First-principles data

[HSE06] beta-Ga2O3, C_{O}–Cl_{O}, lowest-energy configuration for each charge state (remark: not checked against measurements): lowest principal value of the elastic dipole (positive if it expands the crystal) (charge -1, Fermi level at the valence band top) = 22.1 eV, middle principal value of the elastic dipole (positive if it expands the crystal) (charge -1, Fermi level at the valence band top) = 22.4 eV, highest principal value of the elastic dipole (positive if it expands the crystal) (charge -1, Fermi level at the valence band top) = 24.2 eV
[PBEsol ΔSCF on r²SCAN+rVV10 geometries] hydroxyl-covered monoclinic HfO2(-111) with OH densities of 2.3 nm⁻² (terminal) and 2.3 nm⁻² (bridging), surface Hf atom (bonded to 7 O; 1.9 Å below the adsorbate-free surface's top heavy atom) beside reacted F2 (split into 2 × F (on Hf)), at a coverage of 0.76/nm² (remark: its lab check passed, but had no case like this; other products may be lower; less sure for a transition metal in a compound): core-level Hf 4f7/2 binding-energy shift (relative to the substrate's own line) = 0.25 eV
[rev-vdW-DF2] adsorbed Mo(C6H6)2 on Mo(110) with preadsorbed C6H6 at 1.1 per nm², lateral cell area: 1.75 nm²: shortest bond from adsorbate C to surface Mo = 2.27 Å, longest Mo-C bond length within the adsorbate = 2.53 Å, longest C-C bond length within the adsorbate = 1.49 Å
[PBEsol on HSE06 geometries] HfO2/SiO2 gate stack on Si0.75Ge0.25(001) biaxially strained to Si, Si dangling bond (backed by one Ge, one O and one Si) (charge +1; 0.9 Å into the Si0.75Ge0.25 from the Si0.75Ge0.25/SiO2 interface at the channel's upper face; nearest its centre are Si at 0.0 Å, O at 1.6 Å and Si at 2.3 Å) in a stack (remark: atoms' shifts narrowly missed their lab check; one small model of the interface; the alloy is an ordered stand-in): initial-state Si 2p binding-energy shift caused by the defect (one atom 0.0 Å from the defect's centre) = 1.40 eV, initial-state O 1s binding-energy shift caused by the defect (one atom 1.6 Å from the defect's centre) = 0.80 eV, initial-state Si 2p binding-energy shift caused by the defect (one atom 2.3 Å from the defect's centre) = 0.62 eV, initial-state Ge 2p binding-energy shift caused by the defect (one atom 2.3 Å from the defect's centre) = 0.66 eV, initial-state Si 2p binding-energy shift caused by the defect (one atom 3.1 Å from the defect's centre) = 0.35 eV, initial-state O 1s binding-energy shift caused by the defect (one atom 3.3 Å from the defect's centre) = 0.29 eV
[transition-state theory on HSE06-D3(BJ)//r²SCAN+rVV10] a-SiO2 with a surface OH coverage of 4.1 per nm², reaction O-H* + Ru(chd)(CO)3 → O-Ru(CO)3(chd·H)* (Ru(chd)(CO)3 = tricarbonyl(1,3-cyclohexadiene)ruthenium) at a full inhibitor layer of trimethoxy(propyl)silane (bound by Si(nPr)(OMe)3 + H* → SiC5H13O2* + CH4O; 2.8 per nm²), A = 1.45 nm², P = 10 Pa (remark: not checked against measurements; from a constrained structure, not a true saddle; one patch of a glass that a learned potential made; the final products' energy is unknown; the slab has a lower form; with estimated vibrations): log10 of the net rate per site in s⁻¹, ignoring competing reactions (150 °C) = -68.7, log10 of the net rate per site in s⁻¹, ignoring competing reactions (250 °C) = -55.9, log10 of the net rate per site in s⁻¹, ignoring competing reactions (350 °C) = -47.2
[RPBE//r²SCAN+rVV10] AlN (10-10) surface, bare before adsorption, with 6.5 × 10¹⁴ F atoms/cm² adsorbed, A = 0.93 nm² per surface cell (remark: a rebuilt layer, which a real surface needn't reach): shift of the vacuum level from the unmodified surface (against the potential deep in the slab) = 1.09 eV
[scalar-relativistic LDA] isolated neutral Al–Rh diatomic system, energy: CM frame, scattering: classical, potential: repulsive part, state: lowest found (remark: not checked against measurements): momentum-transfer cross section (at 100 eV) = 3.51 Å², momentum-transfer cross section (at 300 eV) = 2.16 Å², momentum-transfer cross section (at 1000 eV) = 1.08 Å², momentum-transfer cross section (at 3000 eV) = 0.519 Å²
[HSE06 on r²SCAN geometries] melt-quenched amorphous InGaZnO4 (quench rate 270 K/ps), O atom (bonded to 1 In, 2 Ga and 1 Zn at 1.92 to 2.15 Å), quenched structure 4, no defects (remark: such values missed their lab check; a learned potential made the glass): quadrupole coupling C_Q of ¹⁷O = -1.29 MHz
[HSE06 at r²SCAN's lattice] c-In2O3, P_{O} defect, charge +1, C1 symmetry, local vibrational mode: the only one, mainly a stretch of O-P (remark: its lab check passed, but had no case like this): harmonic wavenumber = 782 cm-1
[rev-vdW-DF2//r²SCAN+rVV10] bare Cu(111), reaction RuO4 → RuO3* + O* at a full inhibitor layer of benzotriazole (bound by benzotriazole → C6H4N3* + ½ H2; 4.7 per nm²), 1.48 nm² cell (remark: not checked against measurements; the inhibitors move aside, over an unknown barrier; the top may be a constrained point on the way into the layer): transition-state energy (relative to the separated reactants) = 1.03 eV, shift of the transition-state energy by the inhibitor (inhibited less uninhibited surface, each at its best site) = 2.83 eV
[PBE0-D3(BJ)//ωB97X-D3(BJ)] gas-phase dissociative electron attachment e⁻ + TiMe → Ti + CH3⁻ (remark: not checked against measurements; a ground state's spin is unsure): thermochemical threshold energy at 0 K = 2.56 eV
[r²SCAN+rVV10] free-standing ZrO2 slab (parent phase: polar orthorhombic Pca21, orientation: (101), cation layers: 8), c as the polar axis, O exchanged for F on the negative surface and F⁻ adsorbed on the positive surface, 1 of each per 1×2 cell of area 74 Å² (remark: not checked against measurements): mean bond length in cation layer 7 (counted from the polarization's positive face) = 2.134 Å, mean bond length in cation layer 8 (counted from the polarization's positive face) = 2.078 Å